Computed values

[hybrid DFT (HSE06)] (110) TlCu3S2 surface (C2/m, No. 12), 10.9-Å-thick slab: calculated min. direct gap = 1.533 eV
[HSE12] Sc4Zn3Al (R-3m), (11-20) surface, 4.7 Å film (remark: doubtful: it includes the strain energy of another functional's geometry): γ_surf = 1.5 J m-2
[TM] Sc6Sb2As3Te (C2/m), neutral Sc-on-Sb antisite, 36-atom cell, from the pure elements (remark: doubtful: it includes the strain energy of another functional's geometry): formation enthalpy = 3.7 eV
[hybrid DFT (HSE06)] Ge3C2 (I-4m2, No. 119), V_Ge (q = 0) defect (site 1 of 4), calculated in a cell of 50 atoms: N(E) within ~0.4 eV of E_F = 0.144 states/eV per atom
[hybrid DFT (HSE06)] Ti9NbZn2 (P4/mmm, No. 123), V_Ti (q = 0) defect (site 1 of 4), calculated in a cell of 24 atoms (remark: doubtful: the average over energy may be far from the value at the Fermi level itself, and can even change the other way): N(E) within ~0.4 eV of E_F = 0.895 states/eV per atom
[DFT (PBEsol)] Sn3Si4C3 (Cm), neutral Si vacancy (next to 3 Si), 30-atom cell, from the pure elements: formation enthalpy = 0.9 eV
[MACE-MPA-0 (machine-learned potential)] (100) BaAl2S4 surface (I422, No. 97), 11.5-Å-thick slab: γ_surf = 0.3 J m-2
[DFT (LDA)] In8Te3Se3S2 (Pm, No. 6), Zn_In defect (site 7 of 8), 1 of 16 replaced (remark: doubtful: it includes the strain energy of another functional's geometry): substitution energy = 0.5 eV
[DFT (PBEsol)] (11-20) ZrNb2WN4 surface (P3m1, No. 156), 4.5-Å-thick slab: vacuum work function = 4.0 eV
[DFT (PBEsol)] (001) CaIrGa4 surface (Pmma, No. 51), 13.8-Å-thick slab: vacuum work function = 3.4 eV
[MACE-MPA-0 (machine-learned potential)] MgCu2SiTe2S2 (Pmn21, No. 31): bulk modulus B = 54 GPa
[SOGGA] Nb2CN (P-6m2), neutral C-on-N antisite, 32-atom cell: N(E) within ~0.4 eV of E_F = 0.416 states/eV per atom
[evGW0@PBEsol] Ag2B2SSe3 (P1, No. 1): strong-absorption onset (α = 10 μm⁻¹) = 3.287 eV, optical reflectivity at a wavelength of 589 nm = 24.64 %, refractive index at 589 nm = 2.971, absorption index k at 589 nm = 0.000, refractive index at 193 nm = 2.174, absorption index k at 193 nm = 1.964
[hybrid DFT (HSE06)] ScVB4, film, in (11-20) orientation,, film thickness ~8 Å: vacuum work function = 4.6 eV
[MGGAC] Ag2TeI6 (P-31m, No. 162), 2D sheet, N = 2 layers: ionization energy = 6.3 eV
[MACE-MPA-0+D3(BJ) (machine-learned potential)] Sr4STe2Se (Cmmm, No. 65): V/N = 33 Å^3/atom